Calculated properties

At the vdW-DF-cx level, Al3N2P in I-4m2 shows a theoretical Eg^dir of 0.648 eV.

According to r2SCAN, YRh2Sn in I4/mmm has a lowest zone-centre optic mode frequency (negative when imaginary) of 120.1 cm⁻¹.

At the PET-OMAD-S (machine-learned potential) level, GaAl3As3Bi in R3m shows a lowest zone-centre optic mode frequency (negative when imaginary) of 53.08 cm⁻¹, a directionally averaged lattice thermal conductivity κL at 300 K of 15.60 W m-1 K-1, a κL (⊥ c, 300 K) of 15.10 W m-1 K-1, a c-axis lattice thermal conductivity at 300 K of 16.59 W m-1 K-1 and an average κL at 300 K (isotopically pure) of 15.66 W m-1 K-1.

At the HSE06 level, MgLa2Y in P4mm ((001) biaxial strain, ε = -1.6%) shows a density of states within about 0.2 eV of the Fermi energy of 1.025 states/eV per atom, a Fermi-surface average of vF of 2.918 10⁵ m/s, an elastic strain energy of 2.376 meV/atom and a direction-averaged in-plane stress σip (positive for tension) of -0.606 GPa.

According to EV93, Cd3N2 in P-3m1 has a density of states within about 0.2 eV of the Fermi energy of 0.094 states/eV per atom.

According to PBEsol, V5Al in Cmmm has a cell volume per atom of 13 Å³/atom.

At the r2SCAN0 level, 4H-Ge in P63/mmc (-2.4% uniaxial strain along [11-20]) shows a theoretical VBM–CBM gap of 1.3 eV.

According to r2SCAN, Ga3Al2P2Bi3 in R3m has a density of states within about 0.2 eV of the Fermi energy of 0.063 states/eV per atom.

According to PET-OMAD-S (machine-learned potential), ZrAuAl in F-43m has a bulk modulus of 131 GPa.

At the PBEsol+D4 level, Cs3SeO4F in P-43m shows a cell volume per atom of 24 Å³/atom.

At the GFN1-xTB (tight binding) level, Ga2Al2As3Sb in Cmm2 (+3% uniaxial strain along [010], other dimensions held) shows a lowest zone-centre optic mode frequency (negative when imaginary) of 45.96 cm⁻¹.

At the PET-OMat-S (machine-learned potential) level, La2ScCu in P4mm shows a C44 of 24.76 GPa, a Poisson's ratio (Voigt–Reuss–Hill average) of 0.266, a polycrystalline P-wave velocity of 3.316 km s⁻¹, a S-wave velocity of the polycrystalline material of 1.873 km s⁻¹ and a Debye temperature from elastic wave velocities of 207.6 K.

According to r2SCAN, gamma′-TiNi3 has a lowest zone-centre optic mode frequency (negative when imaginary) of 204.4 cm⁻¹.

At the r2SCAN level, Ni2CuGa3 in P-3m1 shows a lowest zone-centre optic mode frequency (negative when imaginary) of 88.73 cm⁻¹.

According to sX-LDA, In3Sc2Au2Zn in P-4m2 has a density of states within about 0.2 eV of the Fermi energy of 0.370 states/eV per atom.

At the vdW-DF-cx level, La2ZnO2 in I4/mmm shows a cell volume per atom of 21 Å³/atom.

According to PET-OMat-S (machine-learned potential), Sc2V2O7 in C2/m has a cell volume per atom of 13 Å³/atom.

At the PET-MAD-S 1.6 (machine-learned potential) level, LaHS2 in P2_1/m (remark: doubtful: the cell is unstable against strain in DFT) shows a polycrystalline shear modulus in the Voigt-Reuss-Hill approximation of 12.39 GPa, a Young's modulus (Voigt–Reuss–Hill average) of 33.88 GPa, a Poisson's ratio (Voigt–Reuss–Hill average) of 0.368, a polycrystalline P-wave velocity of 3.950 km s⁻¹, a S-wave velocity of the polycrystalline material of 1.808 km s⁻¹ and a Debye temperature from elastic wave velocities of 215.3 K.

At the PBEsol level, MoPt2Au2 in P-3m1 (+2% strain applied along the [1-100] axis) shows a cell volume per atom of 16 Å³/atom.

At the PET-OMat-S (machine-learned potential) level, Ti3MoCu2 in P-3m1 shows a bulk modulus of 138 GPa.

According to PBEsol, Zr2MgAl in Pmmm has a Poisson's ratio (Voigt–Reuss–Hill average) of 0.302, a polycrystalline P-wave velocity of 5.415 km s⁻¹, a S-wave velocity of the polycrystalline material of 2.885 km s⁻¹ and a Debye temperature from elastic wave velocities of 353.8 K.

According to SCAN+rVV10, K2TiTaO6 in Fm-3m has a cell volume per atom of 12 Å³/atom.

At the PBEsol+D3(BJ) level, MgCd2Zn3S6 in P3m1 shows a me* of 0.16 mₑ.

According to GAM, monoclinic NiP2 (+3% biaxial strain in (010), no Poisson relaxation) has an elastic strain energy of 19.76 meV/atom and a direction-averaged in-plane stress σip (positive for tension) of 6.848 GPa.

Measurements on V2O5 (Pmmn) find an electronic permittivity of 4 and a refractive index of 2.42. At the r2SCAN level, shcherbinaite (V2O5) shows a lowest zone-centre optic mode frequency (negative when imaginary) of 66.02 cm⁻¹, an average ε∞ of 5.007 and a mean long-wavelength refractive index of 2.238.

At the HSE06+D3(BJ) level, WMo2S4Te2 in Cm (+1% strain applied along the [010] axis) shows a theoretical VBM–CBM gap of 1.2 eV.

According to HSE06, CaMgSe2 in P-4m2 (remark: doubtful: it includes the strain energy of another functional's geometry) has an E_mix (ref. MgSe and CaSe, both F-43m) of 30.81 meV/atom.

According to r2SCAN, Sn8SSe6Te in Cmmm has a lowest zone-centre optic mode frequency (negative when imaginary) of -56.67 cm⁻¹.

At the r2SCAN level, TiNbMo4 in F-43m (remark: doubtful; without LO-TO splitting) shows an ω_max(Γ) of 364 cm⁻¹.

Experimentally, AgGaTe2 (I-42d) has a band gap of 1.32 eV (chalcopyrite, 298 K, direct). At the PBE0 level, chalcopyrite AgGaTe2 shows a theoretical VBM–CBM gap of 1.8 eV.

At the HSEsol+SOC level, MgZnTe2 in I-42d ((110) biaxial strain, ε = -0.5%) shows a theoretical VBM–CBM gap of 2.4 eV.

According to r2SCAN, CsKSe in P4_2/mmc has a lowest zone-centre optic mode frequency (negative when imaginary) of 46.04 cm⁻¹.